{"compound": "Tc6IrSi", "space_group": "P-6", "method": "r2SCAN", "volume [Å³/atom]": 13.9}